With rVV10, we obtain for Zr2MoGe6 in No. 21 a density of states within about 0.4 eV of the Fermi level of 0.332 states/eV per atom. Calculations on ZrTiNbSb in No. 139 with AM05 yield a density of states within about 0.4 eV of the Fermi level of 0.779 states/eV per atom. Calculations on a neutral iridium vacancy (V_Ir) in Mg2IrAl3 in No. 166 (24-atom cell) with DFT-PBEsol yield a density of states within about 0.4 eV of the Fermi level of 0.346 states/eV per atom. Calculations on a fluorine dopant on a boron site (F_B) in AlB2-type YB2 (1 in 36) with DFT-HSE06 yield a density of states within about 0.4 eV of the Fermi level of 0.254 states/eV per atom. With SG4, we obtain for ordered Ti3Mo0.5W1.5Rh in No. 107 a density of states within about 0.4 eV of the Fermi level of 0.965 states/eV per atom and an energy of mixing from Ti3Mo2Rh and Ti3W2Rh in the P4/mmm structure of 0.476 meV/atom. Calculations on a germanium dopant on a gallium site (Ge_Ga) (12-fold site) in HfIrGa5 in No. 123 (10% Ge) with DFT-r2SCAN yield a density of states within about 0.4 eV of the Fermi level of 0.346 states/eV per atom. Calculations on a nickel dopant on a palladium site (Ni_Pd) in Sr6PdZn in No. 163 (1 in 4) with HISS yield a density of states within about 0.4 eV of the Fermi level of 0.761 states/eV per atom. With DFT-HSE06, we obtain for UAl3 in No. 221 (remark: not the ground state) a density of states within about 0.4 eV of the Fermi level of 0.395 states/eV per atom, a spin polarisation near the Fermi level of 14.19 % and a largest spin moment on one atom of 2.437 μB.